DFT results

Ti₅Se₄ (space group No. 87), at p = 7.5 GPa by hybrid DFT (HSE06) → density of states within about 0.2 eV of the Fermi level 0.489 states/eV per atom
HgGeTe (space group No. 156) by r2SCAN+rVV10 → formation energy 0.03 eV/atom